At the HSE level, the (B_Ga + In_Ga) complex in alpha-GaN (charge +1, spin 1/2, about C1 symmetry, nucleus: B with 3 N at 1.51 to 1.54 Å, part of the defect, 2.78 Å from the atom with the most spin) shows a quadrupole coupling eQVzz/h of ¹¹B of 3.71 MHz, a field-gradient asymmetry η of 0.04, a net spin on the atom (in its Voronoi cell) of 0.000 electrons and a net p spin on the atom (in its PAW sphere) of -0.005 electrons.